Simulation summary

Within hybrid DFT (HSE06), an O vacancy near the interface of Al2O3 on Ge(001) (0.6 Å into the amorphous Al2O3 from interface 2, the lower (001) face of Ge against Al2O3, at a site bonded to 1 Al + 2 Ge) (remark: one site in one model; one charge is only metastable; this method missed its lab check) is found to have a trap energy ET − EV for the 0/-1 transition, referenced to the Ge valence band of 1.52 eV, a separation of the Ge conduction-band bottom from the 0/-1 charge-state transition level, E_CBM − ε of -0.85 eV, a Fermi level above the amorphous Al2O3 VBM at which charge states 0 and -1 have equal formation energy of 3.78 eV and an energy from the 0/-1 transition level up to the amorphous Al2O3 CBM of 1.66 eV.
the •Ge≡Ge3 defect near the GeO2/Ge(110) interface (0.7 Å into the Ge from interface 2) was studied in hybrid DFT (HSE06) (remark: one site in one model; one charge is only metastable; this method failed its lab check on Si and SiC), where its trap energy ET − EV for the +1/0 transition, referenced to the Ge valence band equals -0.23 eV, its separation of the Ge conduction-band bottom from the +1/0 charge-state transition level, E_CBM − ε equals 0.90 eV, its Fermi level above the amorphous GeO2 VBM at which charge states +1 and 0 have equal formation energy equals 3.18 eV and its energy from the +1/0 transition level up to the amorphous GeO2 CBM equals 2.01 eV.
an O vacancy with added H near the interface of HfO2 on Ge(001) (0.4 Å into the amorphous HfO2 from interface 1, the upper (001) face of Ge against HfO2) was studied in hybrid DFT (HSE06) (remark: one site in one model; a metastable level; the passivant doesn't stay bonded at the defect; includes a wider rearrangement of the stack; this method missed its lab check), where its trap energy ET − EV for the 0/-1 transition, referenced to the Ge valence band equals 0.05 eV.